DFT results

benitoite-type MgKP3O9, C on the O site, crystallographic site 12l, atomic coordinates 0.07, 0.41, 0.12 by r²SCAN with HSE06 band edges → number of unpaired electrons in the +3 charge state 1, number of unpaired electrons in the +2 charge state 0.00, number of unpaired electrons in the +1 charge state 1, number of unpaired electrons in the 0 charge state 2, number of unpaired electrons in the -1 charge state 1, number of unpaired electrons in the -2 charge state 0.00
Sr2Ti3O8 [C2/m], interstitial H by r²SCAN with HSE06 band edges → number of unpaired electrons in the +1 charge state 0.00, number of unpaired electrons in the 0 charge state 1, number of unpaired electrons in the -1 charge state 0.00
SbPS4 [P-1], Sb on S's site, site 2i at 0.2 0.87 0.75 by r²SCAN+rVV10 with HSE06 band edges → number of unpaired electrons in the +1 charge state 0.00, number of unpaired electrons in the 0 charge state 1, number of unpaired electrons in the -1 charge state 0.00
MoWS4 [P-6m2, No. 187], Re on the W site by r²SCAN+rVV10 with HSE06 band edges → number of unpaired electrons in the +1 charge state 0.00, number of unpaired electrons in the 0 charge state 1